Computed values

Compound  Case  Theory  Remark  (+2/+1) charge transition level above the VBM of amorphous In2O3 [eV]
Sn on In's site with added F near the interface of amorphous HfO2 on amorphous In2O3  3.0 Å into the amorphous In2O3 from interface 1  HISS  one site in one model; a metastable level in HSE06; the glass itself may hold the carrier; involves a charge at which the stack's own anions bond to each other; the same calculation in HSE06 missed its lab check  1.98